Calculated properties

formula  case  functional  mean static k value at fixed strain  ε_aa(0) at fixed strain, a being the long axis  ε_22^S (static)  static dielectric constant parallel to the polarization axis c at constant strain
ZrO2:(Ba,W) in the polar Pca2₁ phase, on 3.12% and 3.12% of cation sites respectively  0 GPa, Zr30BaWO64 quasirandom supercell, single configuration  HSE06 hybrid DFT  28.7  22.1  32.5  31.5